First-principles data

DD-r²SCAN + one-dimensional multiphonon theory with HSE06 coupling gives interstitial Mo in monoclinic HfO2 (P21/c) (net spin 1 μB at charge +1 and 0 μB at charge 0) (remark: the spin is unsure; other routes probably dominate; such values missed their lab check badly, and real capture can be far faster) a σ_n(T = 300 K) for direct multiphonon capture of an electron at a defect of charge +1 of 2e-16 cm².